Task: estimate the r2SCAN result for a Ga atom (neighbours O at 1.81, 1.82 and 1.84 Å; nearest metal In at 3.03 Å; 2.0 Å from the defect) at an O vacancy (charge +1; the missing O was bonded to 2 In and 1 Ga; nearest metals In at 1.8 Å, Ga at 2.0 Å, Zn at 3.0 Å, In at 3.1 Å and Ga at 3.4 Å) in low-density amorphous InGaZnO$_{4}$ (4.75 g/cm³) (remark: a learned potential made the glass; this form is never the stable one in HSE06).
Answer: s-like net spin within the atom's PAW radius 0.039 electrons, p spin population ρ$_{p}$ inside the atom's PAW sphere 0.073 electrons and d component of the site-projected spin magnetisation (PAW sphere) 0.014 electrons